DFT results

CeReCl7 (space group P42/mmc)
functional: hybrid DFT (HSE06)
formation energy: -1.39 eV/atom